At the DFT-r2SCAN level, a Pd-on-Hf substitution (Pd_{Hf}) in monoclinic HfO2 (overall spin moment 1 μB when the defect charge is -1, 0 μB when it is -2, metastable arrangement when it is -2) (remark: a lower electronic state was found) shows a mass-weighted displacement ΔQ between charge states -1 and -2 of 2.41 amu^½ Å and a maximum atomic displacement between charge states -1 and -2 of 0.24 Å.